{"compound": "trigonal NaYPuBr6", "space_group": "No. 163", "method": "r²SCAN+U", "atomic volume [Å³/atom]": 34}
{"compound": "orthorhombic Y2Co5Ge4", "space_group": "No. 69", "method": "r²SCAN", "magnetic moment per atom [μB per atom]": 0.0}
{"compound": "monoclinic Rb2LaBiTe4", "space_group": "No. 10", "method": "r²SCAN+rVV10", "formation energy from the elements [eV atom⁻¹]": -1.2}
{"compound": "monoclinic CsN2F", "space_group": "No. 12", "method": "r²SCAN+rVV10", "calculated band-gap energy [eV]": 3.6}
{"compound": "tetragonal V5WAl2", "space_group": "No. 115", "method": "r²SCAN", "electronic density of states at the Fermi level N(E_F) [per eV per atom]": 1.10}
{"compound": "La3VO5(OH)3", "space_group": "P21/m", "method": "r²SCAN+U", "occupation n_5d per La atom": 1.1, "lanthanum 5d band centre (filled states only, valence band top at zero) [eV]": -4.17, "occupation n_4f per La atom": 0.2, "lanthanum 4f band centre (filled states only, valence band top at zero) [eV]": -3.29, "occupation n_3d per V atom": 3.0, "vanadium 3d band centre (filled states only, valence band top at zero) [eV]": -3.67}
{"compound": "tetragonal K5Se3", "space_group": "No. 87", "method": "r²SCAN+rVV10 shifted to the HSE06 gap", "refractive index at 589 nm (E ⊥ c)": 1.94, "n (E ∥ c, λ = 589 nm)": 2.13}
{"compound": "rhombohedral Na2LaInCl6", "space_group": "No. 146", "method": "r²SCAN+rVV10 shifted to the HSE06 gap", "photon energy hν at the 1 per micron onset of direct absorption [eV]": 4.59, "calculated offset of the absorption onset above the band gap [eV]": 0.01, "photon energy hν at the 10 per micron onset of direct absorption [eV]": 4.72, "α_dir(589 nm) [per μm]": 0.00, "ideal solar conversion efficiency of a 0.5 micron thick PV cell without phonon-assisted absorption [%]": 0.0}
{"compound": "orthorhombic SrEuHf2O6", "space_group": "No. 65", "method": "r²SCAN shifted to the HSE06 gap", "refractive index n (λ → ∞)": 2.01, "electronic dielectric constant": 4.03, "refractive index at 589 nm": 2.09, "optical anisotropy Δn in the long-wavelength limit": 0.013, "Δn at 589 nm": 0.014, "photon energy hν at the 1 per micron onset of direct absorption [eV]": 2.41}
{"compound": "monoclinic EuMnI4", "space_group": "No. 10", "method": "r²SCAN+U+rVV10", "atomic volume [Å³/atom]": 38}
{"compound": "monoclinic Y6Si2Se3S", "space_group": "No. 12", "method": "r²SCAN", "atomic volume [Å³/atom]": 24}
{"compound": "CrFeIr6", "space_group": "P4/mmm", "method": "r²SCAN", "atomic volume [Å³/atom]": 14}